Computed values

According to r2SCAN molecular dynamics, the recoil ejection of O from the surface of pristine monoclinic HfO2(-111) (single trajectory, O bonded to 3 Hf atoms of the slab and 0.46 Å lower than the highest atom, given 10.77 eV of kinetic energy along the outward normal, 1.31 nm² supercell, T = 0 K) has a gain in potential energy (at 56.74 fs) of 9.37 eV and a gain in potential energy (at 71.35 fs) of 9.51 eV.
According to HISS, a Si dangling bond (backed by two Ge and one Si) near the interface of HfO2/SiO2 on Si0.75Ge0.25(001) strained to Si (0.6 Å into the Si0.75Ge0.25 from interface 4, the lower (001) face of Si0.75Ge0.25 against SiO2, total charge 0, reaction: Si• + H2O → Si-OH + H) (remark: one path at one site in one model; the released atom ends up bonded, not free; may include a change elsewhere in the stack; not checked against measurements) has a forward barrier of 1.34 eV, a reverse barrier of 1.49 eV and a reaction energy (final less initial state) of -0.15 eV.
According to r2SCAN, a Ga atom (bonded to 4 O; to 5 O without the defect; 2.38 Å from the defect) at an O vacancy holding one H (charge +1; as H on metal; the missing O was bonded to 2 In and 2 Ga; nearest metals Ga at 2.1 Å, In at 2.2 Å, In at 2.2 Å, Ga at 2.4 Å and In at 3.5 Å) in non-crystalline In–Ga–Zn oxide with [In]:[Ga]:[Zn] = 3:2:1 (remark: such values missed their lab check; a learned potential made the glass) has a quadrupole coupling C_Q of ⁷¹Ga of 27.1 MHz and a field-gradient asymmetry η of 0.35.
At the r2SCAN level, Si substituting for Sc at the coincidence interface of Al3Sc(111) with Ti-terminated TiN(111) (one solute atom per 0.87 nm², matched at 1:4 surface cells, rotated by 0°, TiN strained by -3.4% and -3.4%) (remark: not checked against measurements; an idealized interface, with no sites tried inside the TiN; the conductor would break within itself first) shows a free-surface segregation energy from a substitutional site in bulk Al3Sc (negative if bound) (solute on the TiN fracture surface) of -1.23 eV.
According to rev-vdW-DF2 on r2SCAN+rVV10 geometries, the reaction Si-N + NH3 → Si-NH2 + H-N of one molecule with one Si-N bond in amorphous Si36N22C28H54 (SiCN:H, [H] = 39 at.%) (at one Si–N bond (1.77 Å) chosen for its low-lying transition state, where the attacked Si has 3 N and 1 C neighbors and the leaving N has 3 Si, at 118° and 122° to the bond) (remark: not checked against measurements; the glass is a bond-switching model) has an energy of the molecule beside the bond before it reacts (relative to the free gas and the empty glass) of -0.39 eV.
At the ωB97M-V/SMD//B3LYP-D4 level, the aqueous cleavage of the Si-O bond of SiF2-O in the ring SiF2O(SiH2O) (a cluster model of strained SiO2) by acid hydrolysis with H3O⁺ (3 further explicit waters, etchant at 1 mol/L, associative path) (remark: this method missed its lab check; probably too high, as the hydronium must stay beside the bond) shows an electronic energy of the reactant complex relative to the separated reactants of -21.5 kJ/mol, an electronic energy of the intermediate relative to the separated reactants (adduct) of -60.2 kJ/mol, an electronic energy of the second transition state relative to the separated reactants (Si-O breaks and 2 H transfers) of -59.6 kJ/mol and an electronic energy of the product complex relative to the separated reactants of -140.9 kJ/mol.
At the rev-vdW-DF2 level, AlH2Cp adsorbed on Al-terminated RuAl(100) shows a shortest bond from adsorbate Al to surface Ru of 2.52 Å, a shortest bond from adsorbate Al to surface Al of 2.56 Å, a shortest bond from adsorbate H to surface Al of 1.79 Å, a longest C-C bond length within the adsorbate of 1.45 Å, a Al-C bond length within the adsorbate of 2.05 Å and a Al-H bond length within the adsorbate of 1.75 Å.
According to r2SCAN+rVV10, an unsupported (-111) nanosheet comprising 2 cationic layers of m-Hf0.5Zr0.5O2 (P21/c) (alternately stacked hafnium and zirconium planes, uncoated) (remark: not checked against measurements) has a surface stress along the cell's 6.73 Å edge (positive if tensile) of 3.70 N/m, a surface stress perpendicular to the cell's 6.73 Å edge (positive if tensile) of 2.45 N/m and a magnitude of the shear surface stress along the cell's 6.73 Å edge of 0.02 N/m.
According to r2SCAN, the O-O pair (interstitial O) in Al2Cu in I4/mcm, No. 140 (θ-phase supercell with 96 lattice sites, O–O distance 2.59 Å, 2 shared host neighbours, 4 Al around each O) (remark: leaves out electrons at density maxima between the atoms) has a Bader charge of O of -1.80 e.
According to PBEsol ΔSCF on HSE06 geometries, a Si atom (bonded to 3 Si at 2.34 to 2.39 Å; 2.1 Å from the defect's centre; 6.7 Å into the Si from the interface) at a Si vacancy (charge -1; spin moment 1 μB; 6.7 Å into the Si from the interface) in a stack of SiO2 on Si(110) (remark: atoms' shifts narrowly missed their lab check; one small model of the interface; the frozen core made Si's shifts 12% too large in test molecules) has a final-state (screening) part of the Si 2p shift (relative to the mean line inside the Si without the defect) of -0.34 eV.
At the rev-vdW-DF2 level, CH3C(CH2)CH3 adsorbed on Si-terminated hexagonal MoSi2(10-11) shows a zero-point energy change on adsorption of 0.04 eV, a net Bader charge on the adsorbate of -1.12 e, a work function change on adsorption (one adsorbate per 1.07 nm²) of -0.54 eV and a highest harmonic wavenumber of the adsorbate of 3001 cm-1.
According to r2SCAN + T-matrix and Boltzmann transport, Bi on C's site in 3C-SiC in F-43m (charge +1, no free-carrier scattering, 1e20 defects/cm³) (remark: this method missed its lab check on dopants that give free carriers; the defect's scattering is probably a little low) has a lattice thermal conductivity at 300 K (free paths limited by boundaries to 20 nm) of 28.3 W/(m K), a lattice thermal conductivity at 300 K (free paths limited by boundaries to 100 nm) of 59.8 W/(m K) and a lattice thermal conductivity at 300 K (free paths limited by boundaries to 1000 nm) of 90.7 W/(m K).
According to ωB97M-V//ωB97X-D3(BJ), dissociative ionization of gaseous Rh(C2H4)(CO) by electron impact to give Rh(CO) + C2H4⁺ + 2 e⁻ (remark: not checked against measurements; unsure, as CCSD(T) disagrees) has a thermochemical threshold energy at 0 K of 11.45 eV.
At the rev-vdW-DF2 level, Mo/N-terminated β-Mo2N(001) with adsorbed Mo(NH)(PF3) (remark: this method missed its lab check; some starts fell apart, so it may be short-lived) shows a formation energy (against Mo(s), HF(g), PH3(g), NH3(g) and H2(g)) of -2.30 eV.
According to DD-RSH-CAM, Si-site Nb in zircon-type ZrSiO4 (remark: this method missed its lab check on levels) has an emission width at 300 K (hole capture at charge 0) of 0.82 eV.
At the r2SCAN+rVV10 level, a surface N atom (bonded to 2 H and Si, and to Hf of the adsorbate; donating an H bond to N; level with the adsorbate-free surface's top heavy atom) beside the adsorbed product of the step N-H* + HfCl4 → N-HfCl3* + HCl on a-Si3N4 surface at coverages of 4.3 nm⁻² for NH2 and 4.3 nm⁻² for NH (surface coverage 0.86 nm⁻²) (remark: one small patch, and a learned potential made the glass; the surface is metastable, as it has a lower form; the product may have lower forms) shows a bond length N-H of 1.02 Å, a bond length N-Si of 1.77 Å, a bond length N-Hf (to the adsorbate) of 2.37 Å and a hydrogen-bond length from H to its acceptor (donated to N) of 2.31 Å.